Calculated properties

the gas-phase ion-pair formation e⁻ + RuHF2 → RuHF⁺ + F⁻ + e⁻ by CCSD(T)//ωB97X-D3(BJ) (remark: not checked against measurements) → thermochemical threshold energy at 0 K 10.43 eV
conversion of adsorbed TiI4 and adsorbed AlH2 into adsorbed AlH2I and adsorbed TiI3 on Al-terminated Al3Ti(110) by rev-vdW-DF2 → Ti-I distance in the transition state (breaking bond) 3.76 Å, I-Al distance in the transition state (forming bond) 2.90 Å, magnitude of the transition state's imaginary frequency (rigid slab) 32 cm-1, net Bader charge on the adsorbate in the transition state -1.66 e, zero-point correction to the forward barrier -0.02 eV
low-density amorphous structure of InGaZnO4 at 4.75 grams per cubic centimetre, O atom (bonded to 2 In, 1 Ga and 1 Zn at 1.83 to 2.28 Å), defect-free, melt-quenched sample 2 by r2SCAN (remark: such values missed their lab check; a learned potential made the glass; the sign means little, as η is near 1) → quadrupole coupling C_Q of ¹⁷O 4.18 MHz, field-gradient asymmetry η 0.94
AlN, defect pair of lithium on the aluminum site and the nitrogen vacancy, ground-state structure at each charge state q by HSE06 (remark: not checked against measurements) → relaxation volume (charge 0) 4.1 Å³, slope of the formation energy with tensile biaxial strain in the (001) plane (charge 0) -106 meV/%, slope of the formation energy with tensile strain under uniaxial stress along [100] (charge 0, minimum over orientations) -40 meV/%, slope of the formation energy with tensile strain under uniaxial stress along [100] (charge 0, maximum over orientations) -33 meV/%
boron interstitial impurity at the Σ3 (111)[1-10] symmetric tilt grain boundary of CsCl-type RuAl, 0.62 nm² per solute atom by PBEsol (remark: not checked against measurements; the fracture surfaces are metastable) → Rice-Wang change in the work of separation per solute atom (negative if embrittling) (solute at its most stable site on either fracture surface) -1.57 eV
alpha-cristobalite SiO2 (101) surface, single silanol coverage 4.9 /nm², reaction O-Hf(MeCp)2(OMe)* + H2O → O-Hf(MeCp)(OH)(OMe)* + MeCpH (co-reactant's ligand exchange; following O-H* + Hf(MeCp)2Me(OMe) → O-Hf(MeCp)2(OMe)* + CH4; the grafted Hf is bonded to one O of the surface), A = 1.63 nm² per surface cell by ωB97M-V//r2SCAN+rVV10 (remark: not checked against measurements) → adsorption energy before reaction (negative if bound) -0.68 eV, reaction energy (from the separated reactants to the separated products) 0.47 eV, reaction energy (from the separated reactants to the separated products, at the best site found) 0.07 eV, reaction energy (from the separated reactants to the adsorbed products, before desorption) -0.21 eV, desorption energy of the gaseous product 0.68 eV
CaF2-type CoSi2, niobium on the cobalt site by PBEsol (remark: not checked against measurements) → lowest principal value of the elastic dipole (positive if it expands the crystal) 3.3 eV, middle principal value of the elastic dipole (positive if it expands the crystal) 20.8 eV, highest principal value of the elastic dipole (positive if it expands the crystal) 20.8 eV
Y-for-Hf substitution at a (011)-plane 90° domain wall with head-to-tail polarization in the Pca2_1 phase of HfO2, b–c exchange twin via (a,c,b), q = -1, defect at x = 0, y = 0, z = 0 in the non-polar parent cell, areal defect density on the wall 1/(74 Å²) by PBEsol on r2SCAN+rVV10 geometries (remark: not checked against measurements; the periodic cell distorts the wall's potential step; uncorrected for its images' field, which can attract the wall) → binding energy to the wall (positive if they attract) 0.028 eV, size of its energy difference between the two domains 0.001 eV
Al2O3(0001) (α phase, clean surface), ordered monolayer of the phosphonic acid C6H7O3P (R-PO(OH)2 → RPO3H* + H*, R = phenyl, H* on a surface anion), molecules packed at 5.11 per nm², 2 to a cell by rev-vdW-DF2 (remark: protons moved, so the layer isn't quite the equation's product; includes a rearrangement of the surface) → mean number of bonds to the surface 3 per molecule, mean bond length from the molecule's O to the surface's Al 1.89 Å
Co-doped polar orthorhombic HfO2 (Pca2₁) with Co on 3.12% of cation sites and charge-compensating vacancies on 1.56% of O sites, zero stress, single Hf31CoO63 SQS, lowest-energy unconstrained switching path found, 32 f.u. reversed by r2SCAN+rVV10 → volume per cation site (at the transition state) 32.83 Å³, calculated band gap (at the transition state) 2.10 eV
gaseous SiH2(C2H4), name: (ethylene)dihydridosilicon by ωB97X-D3(BJ) → Hirshfeld charge on the Si atom 0.31 e, Hirshfeld charge on each lone H on the central Si -0.06 e, Hirshfeld charge on the ethylene ligand -0.19 e
TiN(111), with a full layer of O in the places of the next N, and H on one O in three, reaction O-H* + SiMe3(NMe2) → O-SiMe3* + HNMe2 (SiMe3(NMe2) = (dimethylamino)trimethylsilane), 0.93 nm² cell by optB88-vdW//r2SCAN+rVV10 (remark: not checked against measurements) → reaction energy (from the separated reactants to the adsorbed products) -1.01 eV, reaction energy (from the separated reactants to the separated products) -0.80 eV, desorption energy of the gaseous product 0.21 eV
O-transfer step from adsorbed CCCHO to the Cu(111) surface, CCCHO* → CHCC* + O* by optB88-vdW//rev-vdW-DF2 (remark: the same calculation in rev-vdW-DF2 missed its lab check) → activation barrier from the adsorbed reactant 1.61 eV
Nb impurity at the (10-11) symmetric tilt boundary with [1-210] tilt axis in hexagonal close-packed Ru, 0.66 nm² per solute atom by r2SCAN (remark: only its sign was checked against measurements) → Rice-Wang change in the work of separation per solute atom (negative if embrittling) (solute left where the cleavage finds it) 0.20 eV, change in the work of separation per area (solute left where the cleavage finds it) 0.05 J/m²
GaAl7N8 [Cm], Ru on Ga's site, an ordered alloy by r2SCAN with HSE06 band edges → lowest stable charge -2 e
Mo(110), with half a layer of O in threefold hollows (2×1), C atom (in C2H6N; bonded to 3 H and N; one of 2 alike) of reacted HfCp(NMe2)3 (split into C9H17HfN2 (on Mo and O) and C2H6N (on Mo)), coverage 0.89 per nm² by PBEsol ΔSCF on r2SCAN+rVV10 geometries (remark: not checked against measurements; other products may be lower) → core-level C 1s binding-energy shift (relative to C bonded to 3 H and N in gaseous HfCp(NMe2)3, after adding the adsorbate-free surface's work function) -0.27 eV
the gas-phase reaction BH2N(C(CH3)(NCH(CH3)2))(CH(CH3)2) → CH3CH(CH3)NC(CH3)NC(CH3)CH3 + BH3 by transition-state theory on ωB97M-V//PBE0-D3(BJ) with Lindemann falloff (remark: this method missed its lab check on main-group rates; the saddle lies below the separated products) → log10 of an upper bound on the rate constant in s⁻¹ (300 °C, in 100 Pa of N2) -3.0
an isolated pair of neutral Cl and Fe atoms, lowest electronic state found, spin-unrestricted by scalar-relativistic r2SCAN → expectation value of S² (1.8 Å apart) 3.83
amorphous In-Ga-Zn oxide (In:Ga:Zn = 1:1:2), In atom (bonded to 5 O at 2.02 to 2.26 Å), defect-free, quenched sample 5 by r2SCAN with semicore states (remark: such values missed their lab check, which had only other elements; a learned potential made the glass) → quadrupole coupling C_Q of ¹¹⁵In -400 MHz
gaseous Co(CO)2(NO)(NCMe)⁻, doublet, anion of: (acetonitrile)dicarbonyl(nitrosyl)cobalt by ωB97X-D3(BJ) (remark: the ion is at best metastable) → N-Co-N angle 93 degrees
GaP, gallium–phosphorus divacancy, charge +2, spin 1, about Cs symmetry, nucleus: P with 4 Ga at 2.36 to 2.37 Å, 7.63 Å from the atom with the most spin, mean of 2 alike by r2SCAN on HSE06 geometries (remark: the isotropic part lacks core polarization) → isotropic ³¹P hyperfine coupling a 17.5 MHz, axial ³¹P hyperfine coupling b (A∥ = a + 2b) 6.85 MHz
[Bi(C3H4N2)(OH)(H2O)5]²⁺ in aqueous solution, distorted pentagonal bipyramidal, singlet, ligand bound by 1 ring N, protonated at ring N; ligand, in any protonation state: imidazole by ωB97M-V/SMD//B3LYP-D4 with no outer waters → Wiberg bond order from Bi to the ligand's ring N 0.42, Wiberg bond order from Bi to hydroxide 0.69, lowest Wiberg bond order from Bi to water 0.10, highest Wiberg bond order from Bi to water 0.23
dissociation of adsorbed SiCl2F2 into adsorbed SiCl2F and an adsorbed F atom on Si-terminated IrSi(011) (axes b < a < c) by RPBE//rev-vdW-DF2 (remark: further bonds break past the saddle) → energy of the transition state relative to the gas-phase reactant 1.29 eV
Pbcn HfO2 (100) slab in vacuum (6 cation layers), +3% biaxially strained bare slab, indexed to a 4.9 × 5.7 × 5.2 Å cell by HSE06 on r2SCAN+rVV10 geometries (remark: this method missed its lab check; the k-mesh can miss a band edge) → ionisation energy (from the bulk band edge, mean of both faces) 8.83 eV
Ta [Im-3m], free-standing 1.82 nm thick (100) film, 11 atomic layers, 300 K, current along [001] by PBEsol on rescaled r2SCAN geometries (remark: not checked against measurements) → ballistic conductance per width 28.8 G₀/nm, ballistic conductance per cross-sectional area 1.24 ×10¹⁵ S/m², ratio to the bulk's ballistic conductance per area 0.669, ratio to the bulk's conductivity (at the same constant relaxation time) 0.541
H-transfer step from adsorbed NH3 to the Ni(111) surface, NH3* → NH2* + H* by r2SCAN+rVV10//rev-vdW-DF2 (remark: the same calculation in rev-vdW-DF2 missed its lab check) → activation barrier from the adsorbed reactant 1.28 eV, energy of the transition state relative to the gas-phase reactant 0.23 eV
gaseous Te(OH)(OEt)⁻, doublet, anion of: ethoxo(hydroxo)tellurium by ωB97X-D3(BJ) → zero-point energy 2.219 eV
bare (110) face of tungsten, reaction TaCl5 → TaCl4* + Cl* at a full inhibitor layer of aniline (bound by aniline → C6H6N* + ½ H2; 2.0 per nm²), cell footprint 1.48 nm², gas pressure set to 10 Pa by transition-state theory on r2SCAN+rVV10 (remark: not checked against measurements; the inhibitors move aside, over an unknown barrier; with estimated vibrations) → log10 of the net rate per site in s⁻¹, ignoring competing reactions (250 °C) 4.1, log10 of the net rate per site in s⁻¹, ignoring competing reactions (400 °C) 4.0, log10 of the net rate per site in s⁻¹, ignoring competing reactions (550 °C) 4.0
GaN, defect pair of arsenic on the nitrogen site and the nitrogen vacancy, charge +3, atom: As with 4 Ga at 2.24 to 2.32 Å, part of the defect by r2SCAN → Bader charge of As (ground state) -0.89 e
Re at the Mo/SiO2 coincidence phase boundary, (110) plane of Mo against the O-terminated (0001) plane of α-quartz SiO2, substitutional at the most loosely packed Mo site, 1.19 nm² per solute, 17:6 supercell matching, rotation 4.7°, in-plane strain in SiO2 of -0.9% and -4.3% by r2SCAN (remark: not checked against measurements; an idealized interface, with no sites tried inside the SiO2; the partner has distorted) → segregation energy from a substitutional site in bulk Mo (negative if bound) -0.02 eV
wurtzite GaN containing 16.7 at.% yttrium relative to total cations, (0001) layer biaxially strained by 0%, one Ga40Y8N48 quasirandom cell, no configurational averaging by r2SCAN+rVV10 (remark: not checked against measurements) → electromechanical coupling kt² 5.5 %
fluorinated anatase TiO2(101), with 10.3 F per nm², reaction Ti* + F* + Sn(acac)2(g) → Ti(acac)* + SnF(acac)(g) at a top Ti atom (originally bonded to 4 O and 2 F), 1.16 nm² cell by r2SCAN+rVV10 (remark: not checked against measurements) → reaction energy of the ligand's uptake -0.45 eV